First-principles data

* SiMe3(OMe) adsorbed on fluorinated monoclinic HfO2(-111), with 18.3 F per nm², coverage 0.76 per nm², intact: r2SCAN+rVV10 (remark: the surface is metastable, as it has a lower form; a bond of the surface opens) deformation energy of the surface 1.30 eV, adsorbate contribution to the deformation energy 0.43 eV, interaction energy of adsorbate and substrate frozen in their adsorbed geometries -2.93 eV, E_ads,nl (nonlocal dispersion part of the adsorption energy) -0.36 eV
* Ta(NMe2)5 adsorbed on Si(110), with one H on each top Si atom, associative (non-dissociative) adsorption at 0.80 nm⁻²: r2SCAN+rVV10 deformation energy of the surface 0.01 eV, adsorbate contribution to the deformation energy 0.06 eV, interaction energy of adsorbate and substrate frozen in their adsorbed geometries -0.68 eV, E_ads,nl (nonlocal dispersion part of the adsorption energy) -0.55 eV
* BCl3 precursor or reactant on an unpassivated α-Al2O3(0001) surface, associative (non-dissociative) adsorption at 0.73 nm⁻²: r2SCAN+rVV10 (remark: at best metastable, as a reacted form is lower in r2SCAN+rVV10; a bond of the surface opens) deformation energy of the surface 2.54 eV, adsorbate contribution to the deformation energy 2.83 eV, interaction energy of adsorbate and substrate frozen in their adsorbed geometries -7.45 eV, E_ads,nl (nonlocal dispersion part of the adsorption energy) -0.37 eV, adsorption-induced change in zero-point energy 0.03 eV, largest harmonic wavenumber of the adsorbed species 1090 cm-1
* IF5 on hydroxylated α-cristobalite SiO2(101) with 4.9 Q3 silanols per nm², associative (non-dissociative) adsorption at 0.61 nm⁻²: r2SCAN+rVV10 deformation energy of the surface 0.20 eV, adsorbate contribution to the deformation energy 0.08 eV, interaction energy of adsorbate and substrate frozen in their adsorbed geometries -1.00 eV, E_ads,nl (nonlocal dispersion part of the adsorption energy) -0.22 eV, adsorption-induced change in zero-point energy 0.02 eV, largest harmonic wavenumber of the adsorbed species 682 cm-1
* atomic Cl adsorbed on bare Si0.5Ge0.5(100), with buckled dimers (p(2×2)), adsorbate density 0.82 nm^-2: r2SCAN+rVV10 (remark: one random arrangement of the alloy) deformation energy of the surface 0.61 eV, interaction energy of adsorbate and substrate frozen in their adsorbed geometries -4.50 eV, E_ads,nl (nonlocal dispersion part of the adsorption energy) -0.10 eV, adsorption-induced change in zero-point energy 0.03 eV, largest harmonic wavenumber of the adsorbed species 514 cm-1
* ClF3 on fluorinated wurtzite ZnO(10-10), surface F density 11.9 × 10¹⁴ cm⁻², associative (non-dissociative) adsorption at 0.75 nm⁻²: r2SCAN+rVV10 (remark: the surface is metastable, as it has a lower form; at best metastable, as a reacted form is lower in r2SCAN+rVV10) deformation energy of the surface 0.63 eV, adsorbate contribution to the deformation energy 0.44 eV, interaction energy of adsorbate and substrate frozen in their adsorbed geometries -1.91 eV, E_ads,nl (nonlocal dispersion part of the adsorption energy) -0.26 eV, adsorption-induced change in zero-point energy 0.02 eV, largest harmonic wavenumber of the adsorbed species 718 cm-1
* HCl adsorbed on Mo(110)-(2×1)-O with 0.5 ML O in threefold hollows, associative (non-dissociative) adsorption at 0.89 nm⁻²: r2SCAN+rVV10 (remark: at best metastable, as a reacted form is lower in r2SCAN+rVV10) deformation energy of the surface 0.06 eV, adsorbate contribution to the deformation energy 0.01 eV, interaction energy of adsorbate and substrate frozen in their adsorbed geometries -0.49 eV, E_ads,nl (nonlocal dispersion part of the adsorption energy) -0.19 eV, adsorption-induced change in zero-point energy 0.05 eV, largest harmonic wavenumber of the adsorbed species 2592 cm-1
* atomic Cl adsorbed on amorphous Ta2O5 with 4.7 OH per nm², coverage 0.79 per nm²: r2SCAN+rVV10 (remark: one small patch, and a learned potential made the glass; the surface is metastable, as it has a lower form) deformation energy of the surface 2.70 eV, interaction energy of adsorbate and substrate frozen in their adsorbed geometries -3.66 eV, E_ads,nl (nonlocal dispersion part of the adsorption energy) -0.09 eV, adsorption-induced change in zero-point energy 0.03 eV, largest harmonic wavenumber of the adsorbed species 281 cm-1
* butanal adsorbed on TiN(111), with a full layer of NH in the places of the next N, associative (non-dissociative) adsorption at 1.08 nm⁻²: r2SCAN+rVV10 (remark: an idealized termination) deformation energy of the surface 0.02 eV, adsorbate contribution to the deformation energy 0.00 eV, interaction energy of adsorbate and substrate frozen in their adsorbed geometries -0.52 eV, E_ads,nl (nonlocal dispersion part of the adsorption energy) -0.33 eV
* Ti(NMe2)4 adsorbed on bare Co(0001), coverage 0.68 per nm², intact: r2SCAN+rVV10 deformation energy of the surface 0.66 eV, adsorbate contribution to the deformation energy 1.41 eV, interaction energy of adsorbate and substrate frozen in their adsorbed geometries -4.52 eV, E_ads,nl (nonlocal dispersion part of the adsorption energy) -1.28 eV
* HfF4 adsorbed on bare Cu(111), coverage 1.14 per nm², intact: r2SCAN+rVV10 deformation energy of the surface 0.06 eV, adsorbate contribution to the deformation energy 1.07 eV, interaction energy of adsorbate and substrate frozen in their adsorbed geometries -1.78 eV, E_ads,nl (nonlocal dispersion part of the adsorption energy) -0.36 eV, adsorption-induced change in zero-point energy 0.00 eV, largest harmonic wavenumber of the adsorbed species 664 cm-1
* AlCl3 on fluorinated bixbyite In2O3(111) (3.4 bridging F/nm²), associative (non-dissociative) adsorption at 0.56 nm⁻²: r2SCAN+rVV10 (remark: a bond of the surface opens) deformation energy of the surface 0.86 eV, adsorbate contribution to the deformation energy 0.74 eV, interaction energy of adsorbate and substrate frozen in their adsorbed geometries -4.46 eV, E_ads,nl (nonlocal dispersion part of the adsorption energy) -0.35 eV, adsorption-induced change in zero-point energy 0.04 eV, largest harmonic wavenumber of the adsorbed species 704 cm-1
* H2O adsorbed on bare rutile TiO2(110), coverage 0.87 per nm², intact: r2SCAN+rVV10 deformation energy of the surface 0.25 eV, adsorbate contribution to the deformation energy 0.03 eV, interaction energy of adsorbate and substrate frozen in their adsorbed geometries -1.41 eV, E_ads,nl (nonlocal dispersion part of the adsorption energy) -0.15 eV, adsorption-induced change in zero-point energy 0.11 eV, largest harmonic wavenumber of the adsorbed species 3821 cm-1
* RuCp2 adsorbed on amorphous Si2N2O with 1.7 NH2, 3.4 OH and 3.4 NH per nm², coverage 0.85 per nm², intact: r2SCAN+rVV10 (remark: one small patch, and a learned potential made the glass; the surface is metastable, as it has a lower form) deformation energy of the surface 0.08 eV, adsorbate contribution to the deformation energy 0.02 eV, interaction energy of adsorbate and substrate frozen in their adsorbed geometries -0.89 eV, E_ads,nl (nonlocal dispersion part of the adsorption energy) -0.47 eV
* SiMeCl3 adsorbed on β-Si3N4(0001) with 6.0 NH2 and 6.0 NH per nm², associative (non-dissociative) adsorption at 0.67 nm⁻²: r2SCAN+rVV10 deformation energy of the surface 0.01 eV, adsorbate contribution to the deformation energy 0.01 eV, interaction energy of adsorbate and substrate frozen in their adsorbed geometries -0.46 eV, E_ads,nl (nonlocal dispersion part of the adsorption energy) -0.26 eV
* iPrOH adsorbed on 4H-SiC(0001), with one H on each top Si atom, associative (non-dissociative) adsorption at 1.02 nm⁻²: r2SCAN+rVV10 deformation energy of the surface 0.00 eV, adsorbate contribution to the deformation energy 0.00 eV, interaction energy of adsorbate and substrate frozen in their adsorbed geometries -0.25 eV, E_ads,nl (nonlocal dispersion part of the adsorption energy) -0.19 eV